r²SCAN run on Ag1 Au2 Zn1 in Cmmm, no. 65 finished: theoretical band gap including spin-orbit coupling = 0.00 eV
HSE run on Ba3 O12 Ta4 in Im-3m, no. 229 finished: theoretical band gap including spin-orbit coupling = 0.00 eV